Simulation summary

a-InGaZnO (In:Ga:Zn = 5:1:3), In atom (bonded to 5 O; 2.84 Å from the defect) at an O vacancy holding one H (charge +1; as H on metal; the missing O was bonded to 3 In and 1 Zn; nearest metals Zn at 1.9 Å, In at 2.1 Å, In at 2.2 Å, In at 2.8 Å and Zn at 3.0 Å)
functional: HSE06 on r2SCAN geometries
remark: such values missed their lab check, which had only other elements; a learned potential made the glass
¹¹⁵In NQCC (C_Q): -357 MHz

gaseous Cu(allyl)2, name: bis(allyl)copper
functional: binary-encounter-Bethe (BEB) theory on G0W0 levels//ωB97X-D3(BJ)
remark: not checked against measurements
8 eV total electron ionisation (EI) cross-section: 0.308 Å²
10 eV total electron ionisation (EI) cross-section: 1.01 Å²
12 eV total electron ionisation (EI) cross-section: 1.94 Å²
15 eV total electron ionisation (EI) cross-section: 3.93 Å²
20 eV total electron ionisation (EI) cross-section: 7.90 Å²
30 eV total electron ionisation (EI) cross-section: 13.8 Å²

pristine hexagonal La2O3(0001), surface O atom (bonded to 2 La, and to C of the adsorbate; 1.6 Å above the adsorbate-free surface's top heavy atom) beside reacted hexafluorobutadiene (split into 3 × F (on La) and C4F3 (on La and O)), coverage = 0.83/nm2
functional: r2SCAN ΔSCF on r2SCAN+rVV10 geometries
remark: its lab check passed, but had no case like this; other products may be lower; a little less sure, as it converged slowly
O 1s BE (vs. E_vac of the adsorbate-free surface, one-point calibration to experiment): 537.75 eV

H/Si(100)-(2×1) at 1 ML coverage (one H on each dimerized Si), band of the skeletal bend at Mo bonded to three N and Si (mixed with the skeletal bend at C bonded to three C and N; the higher in wavenumber of 2 such; 2 modes per cell) at the reacting site after the step Si-H* + Mo(NtBu)2(NMe2)2 → Si-Mo(NtBu)2(NMe2)* + HNMe2, 1.2 nm² surface cell
functional: r2SCAN+rVV10
remark: the product may have lower forms
lowest harmonic frequency in the band: 516 cm^-1
harmonic wave number of the uppermost mode in the band: 531 cm^-1

wurtzite AlN (space group P63mc), B on Al's site next to C on N's site, charge +2, spin 1/2, about Cs symmetry, nucleus: Al with 3 N at 1.85 to 1.89 Å and 1 C at 2.33 Å, 2.33 Å from the atom with the most spin, mean of 2 alike
functional: DD-PBE0 on HSE06 geometries
quadrupole coupling constant CQ(²⁷Al): 15.7 MHz
Voronoi spin population of the atom: 0.045 electrons

GaN (gallium nitride), tantalum interstitial, N↑ − N↓ equivalent to 1 μB at q = +4 and 0 μB at q = +3, higher-lying local minimum at q = +3
functional: HISS
remark: the same atoms are lower as another defect; an unsure charge correction; this method missed its lab check
(4+/3+) transition level above the valence band: 1.78 eV
(4+/3+) transition level below the conduction band: 2.27 eV

baddeleyite-type hafnium oxide, barium at the hafnium position complexed with a vacancy on the oxygen sublattice, charge -3, spin 1/2, on the O site with 3 Hf at a mean 2.08 Å, about C1 symmetry, nucleus: Hf with 6 O at 2.02 to 2.32 Å, 3.25 Å from the atom with the most spin
functional: DFT-HSE06
remark: hardly checked against measurements for such a metal; the orbital term is left out, and may be large; the isotropic part lacks core polarization
¹⁷⁷Hf Fermi contact hyperfine interaction: 10.3 MHz
dipolar ¹⁷⁷Hf hyperfine coupling constant T (A∥ = a_iso + 2T): 4.20 MHz

acetic acid adsorbed on GaAs(100)-(2×2), ending in As dimers with one H each, intact molecule, surface coverage 0.78 nm^-2
functional: r2SCAN+rVV10
closest nonbonded contact between adsorbate H and surface As: 2.37 angstrom
maximum adsorption-induced C–O bond length change: -0.021 angstrom
maximum adsorption-induced O–H bond length change: 0.019 angstrom
maximum adsorption-induced C–H bond length change: 0.006 angstrom

α-cristobalite SiO2(101) with 4.9 single silanols per nm², band of the umbrella of CH3 bonded to Al (one mode per cell) at the reacting site after the step O-SiMe3* + AlMe2(OiPr) → O-AlMe(OiPr)* + SiMe4 (earlier: SiMe3(NMe2) binds at O-H and loses NMe2 as HNMe2), 1.6 nm² cell
functional: r2SCAN+rVV10
remark: not checked against measurements; the product may have lower forms
infrared intensity per cell for polarization perpendicular to the surface: 18 km/mol

C (space group Fd-3m), O on C's site next to Sn on C's site, charge -1, spin 1/2, about C1 symmetry, nucleus: C with 1 O at 1.30 Å and 3 C at 1.50 to 1.55 Å, 3.06 Å from the atom with the most spin
functional: r2SCAN on HSE06 geometries
Voronoi spin population of the atom: 0.037 electrons

cassiterite (tin dioxide), aluminum at the tin position complexed with niobium at the tin position, charge +1, spin 1/2, about Cs symmetry, nucleus: Sn with 6 O at 2.05 to 2.10 Å, 4.63 Å from the atom with the most spin, mean of 2 alike
functional: DFT-HSE06
remark: the isotropic part lacks core polarization
isotropic ¹¹⁹Sn hyperfine coupling constant A_iso: 28.8 MHz
¹¹⁹Sn dipolar hyperfine coupling T (A∥ = a_iso + 2T): -1.57 MHz

the reaction H2O2* → 2 OH* on Ir(111) precovered with 7.8 Cl per nm², 1.03 nm² cell
functional: optB88-vdW//rev-vdW-DF2
remark: the same calculation in rev-vdW-DF2 missed its lab check on clean surfaces' barriers; the saddle has no imaginary mode on a rigid slab; the layer rearranges into a higher form than its reference, and a lower one may exist; the search may have missed a lower arrangement of the layer; the saddle is mainly another motion than the bond's breaking
difference in gas-referenced transition-state energy between the covered and clean surfaces (covered − clean): 0.09 eV

adsorbate-free Co(0001), surface Co atom (bonded to 9 Co, and to Zr of the adsorbate; 0.2 Å below the adsorbate-free surface's top heavy atom) beside intact adsorbed ZrCl4, coverage = 1.19/nm2
functional: RPBE ΔSCF on r2SCAN+rVV10 geometries
remark: its lab check passed, but had no case like this; its calibration, in a metal, may not carry over; about the mean of a spin-split line
binding energy of the Co 2p3/2 photoemission line (zero at the Fermi level, calibrated using one measured line): 778.39 eV

P-4m2 InAlP2 with 6.8×10²⁰ Sn atoms/cm³ occupying 6.25% of the Al positions, non-SOC calculation, ordered alloy host at its undoped r2SCAN lattice constants, periodic neutral impurity array
functional: DFT-r2SCAN
remark: not checked against measurements; its carriers are neither clearly free nor bound
energy of the conduction valley at 0.21 of the way from Γ to Z relative to the band edge in the undoped host: 0.133 eV
shift on doping of the conduction valley located 0.21 of the way from Γ to Z relative to the conduction band minimum: -0.037 eV
energy of the conduction valley at R relative to the band edge in the undoped host: 0.264 eV
variation with doping of Ec,R − E_CBM: 0.018 eV

bare α-Al2O3(1-102), etch step (*Cl)2(*O)2AlCl → the surface without it + AlCl3(g) (AlCl3 leaving; once the site has reacted with 3 HCl), 1.22 nm² cell
functional: r2SCAN+rVV10
remark: the saddle covers only part of the step
Al-O bond length at the saddle point, shorter of two broken bonds: 1.74 angstrom
Al-O bond length at the saddle point, longer of two broken bonds: 3.00 angstrom
Cl-Al bond length at the saddle point, shorter of two broken bonds: 2.41 angstrom
Cl-Al bond length at the saddle point, longer of two broken bonds: 3.16 angstrom

GaAlSb2 (space group P-4m2), K on Al's site, an ordered alloy, in the growth that favours it most, with chemical potentials relative to the elements of -1.19 eV for K and -0.4 eV for Al
functional: r2SCAN+rVV10 with HSE06 band edges
remark: not converged with the cell's size; not checked against measurements
formation energy E_f of the defect with charge -1 for a Fermi level at the top of the valence band: 3.98 eV
formation energy E_f of the defect with charge -2 for a Fermi level at the top of the valence band: 4.45 eV
ΔHf (EF = E_VBM + Eg/2): 3.35 eV

H-terminated Ge(111) (one H per surface Ge atom), etch step (*Ge)GeH3 + *Ge-H → *Ge + *Ge + GeH4(g) (GeH4 leaving, with a neighbour's H; once the site has reacted with 2 H2), cell area 1.25 nm²
functional: rev-vdW-DF2//r2SCAN+rVV10
remark: not checked against measurements; may include the relief of strain in an etched pit
reaction energy to the adsorbed products, before desorption: 0.37 eV

interstitial Ga atom in a-SiO2 with an OH:Si ratio of 1:6, midgap Fermi level
functional: PBEsol on r2SCAN geometries
remark: not checked against measurements; the glass is a bond-switching model
ground-state charge state: 1 e

a-InGaZnO (In:Ga:Zn = 2:1:1), In atom (bonded to 5 O; 2.15 Å from the defect) at an O vacancy with one H 3.7 Å away (charge -1; as H on metal; the missing O was bonded to 1 In, 1 Ga and 1 Zn; the metals nearest to the vacant site are In at 2.2 Å, In at 2.6 Å, Ga at 3.3 Å, Zn at 3.6 Å and Ga at 3.8 Å)
functional: DFT-r2SCAN
remark: such values missed their lab check, which had only other elements; a learned potential made the glass; it may ionize in a larger cell; metals trap two of the electrons, and in HSE06 such forms are almost never as stable as charge +1; includes a lasting rearrangement of the glass
¹¹⁵In NQCC (C_Q): 306 MHz
electric field gradient asymmetry parameter: 0.68

water attack on cluster-modeled SiGe (SiH2(GeH3)-GeH3) with Si-Ge bond rupture in aqueous solution, microsolvated with 1 extra H2O, in neat H2O, adduct-free direct route
functional: ωB97M-V/SMD//B3LYP-D4
remark: this method missed its lab check
ΔEel(separated reactants → reactant complex): -15.6 kJ/mol
transition-state electronic energy relative to separated reactants, Si-O bond making, Si-Ge scission and H transfer: 105.7 kJ/mol
electronic energy of the product complex relative to the isolated reactants: -63.9 kJ/mol

Be-substituted AlSb (F-43m, 1.56% Be occupancy on the Al site, 2.7×10²⁰ cm⁻³), periodic doping, neutral charge state, lattice vectors held at pristine r2SCAN+rVV10 values, SOC off
functional: DFT-r2SCAN
remark: not checked against measurements
Fermi level position below the valence band maximum: 0.110 eV
conduction band edge energy measured from the Fermi level: 1.564 eV

Al(CH3)3F* splitting into Al(CH3)2F* and CH3* on the (110) facet of D0₂₃-ZrAl3, Al-terminated
functional: harmonic transition-state theory on optB88-vdW//rev-vdW-DF2
remark: the same calculation in rev-vdW-DF2 missed its lab check on barriers; no saddle was found on the path
200 °C forward rate constant, log10(k/s⁻¹): 10.4
300 °C forward rate constant, log10(k/s⁻¹): 10.9
400 °C forward rate constant, log10(k/s⁻¹): 11.3
base-10 logarithm of the per-site reverse rate constant in s⁻¹ at 300 °C and unit coverages: 7.5

amorphous In-Ga-Zn oxide (In:Ga:Zn = 1:4:1), Ga atom (neighbours O at 1.83, 1.88 and 1.88 Å; H at 1.58 Å; nearest metal Zn at 2.99 Å; 1.58 Å from the defect) at interstitial H (charge -1; as H on metal; nearest metals Ga at 1.6 Å, Ga at 2.1 Å, In at 3.1 Å, Ga at 3.3 Å and Ga at 3.4 Å)
functional: r2SCAN ΔSCF
remark: not checked against measurements; a learned potential made the glass; usually not the lowest form at this charge; includes a lasting rearrangement of the glass; without the cell's charged background, about 0.2 eV higher per unit of positive charge
XPS chemical shift ΔEb of the Ga 2p level relative to its mean in the defect-free film: 0.17 eV

[Mn(C6H5O2)(H2O)4]⁺(aq), octahedral, sextet, ligand bound by 1 phenolic O and 1 phenolic OH, protonated at coordinated phenolic O; ligand, in any protonation state: catecholate
functional: B3LYP-D4/C-PCM with no outer waters
maximum harmonic vibrational wavenumber: 3833 cm^-1

gaseous TeO2, name: tellurium dioxide
functional: G0W0@ωB97X-D3(BJ)//ωB97X-D3(BJ)
remark: not checked against measurements
binding energy of occupied level 8 counted down from the HOMO, degenerate levels counted once: 30.1 eV

first transition state in the aqueous cleavage of the Si-O bond of Si(OH)3-OH by F⁻, 2 further explicit waters, etchant at 1 mol/L, associative path; at this point: Si-F forms
functional: B3LYP-D4/C-PCM
d(Si–O) for the bond to the leaving group: 1.665 angstrom
abs(ν_imag): 148 cm^-1
internuclear distance of the nascent Si–F bond: 2.113 angstrom
entering group–reaction centre–leaving group angle: 82 °

CuAu-I ordered InGaAs2 (space group P-4m2), Si on In's site next to a vacancy of In, an ordered alloy, in its lowest form at each charge
functional: DFT-HSE06
remark: not checked against measurements
hydrostatic strain-induced shift in formation energy for charge state q = -2 at ΔV/V = -1.5%, with EF at the valence band maximum: -260 meV
hydrostatic strain-induced shift in formation energy for charge state q = -2 at ΔV/V = +1.5%, with EF at the valence band maximum: 236 meV
formation energy at -2% (001) biaxial strain relative to the unstrained crystal, charge state -2, Fermi level at the valence band maximum: -514 meV
formation energy at +2% (001) biaxial strain relative to the unstrained crystal, charge state -2, Fermi level at the valence band maximum: 347 meV
formation energy at -1% strain under uniaxial stress along [100] (tetragonal axes) relative to the unstrained crystal, charge state -2, energetically most favourable orientation, Fermi level at the valence band maximum: -204 meV
formation energy at +1% strain under uniaxial stress along [100] (tetragonal axes) relative to the unstrained crystal, charge state -2, energetically most favourable orientation, Fermi level at the valence band maximum: 28 meV

Hf–O bond cleavage in Hf(OH)3-OHf(OH)3 (HfO2 cluster model) by HF2⁻ and NH4⁺ in aqueous solution, 3 additional explicit water molecules, 1 M preassociated etchant, incoming ligand binds to the metal first
functional: B3LYP-D4/C-PCM
remark: this method missed its lab check; the metal has fewer neighbors than in many solids, so may react far more easily than its film; the metal may hold too few waters; ωB97M-V's barriers on metals are below measured ones; forms with a further bridge, which can be much lower, were left out
Gibbs free energy increase at 25 °C between the two points that define the ωB97M-V barrier: 54.9 kJ/mol

WN (tungsten mononitride) (space group Pm-3m), B at a vacancy trap on the W sublattice
functional: r2SCAN+rVV10 on rescaled r2SCAN geometries
remark: not checked against measurements
common logarithm of the vacancy content per matrix atom that puts half of the B in B–vacancy complexes at 100 °C: -13.9
common logarithm of the vacancy content per matrix atom that puts half of the B in B–vacancy complexes at 400 °C: -8.5
common logarithm of the vacancy content per matrix atom that puts half of the B in B–vacancy complexes at 800 °C: -5.9

a-InGaZnO (In:Ga:Zn = 4:1:1), Zn atom (bonded to 4 O; 2.54 Å from the defect) at interstitial H (charge -1; as a hydroxyl; nearest metals In at 2.5 Å, In at 2.5 Å, Zn at 2.5 Å, In at 2.8 Å and In at 3.0 Å)
functional: DFT-r2SCAN
remark: not checked against measurements; a learned potential made the glass; metals trap two of the electrons, and in HSE06 such forms are almost never as stable as charge +1; includes a lasting rearrangement of the glass; without the cell's charged background, about 0.2 eV higher per unit of positive charge; with the core hole its sign may differ
ΔEB(Zn 1s, initial state) with respect to the pristine-film Zn average: 0.24 eV
initial-state chemical shift of the Zn 1s XPS binding energy from the same atom's defect-free value: -0.05 eV

intermediate in the aqueous cleavage of the Si-N bond of Si(OSi(OH)3)(OH)2-NHSiH3 (a cluster model of nitride with silica on it) by two HF, 3 further explicit waters, etchant at 1 mol/L, its parts already together, associative path; at this point: adduct
functional: ωB97M-V/SMD//B3LYP-D4
Si–N(leaving group) Wiberg bond index: 0.38
IAO net charge q(Si) of the central atom: 1.91 e
IAO charge q(N) of the leaving atom: -0.94 e
Wiberg index of the Si–F bond just formed: 0.53

Ni (nickel), silver-vacancy complex, in the lowest-energy configuration along its migration path
functional: RPBE
remark: this method missed its lab check
relaxation volume: 3.2 Å³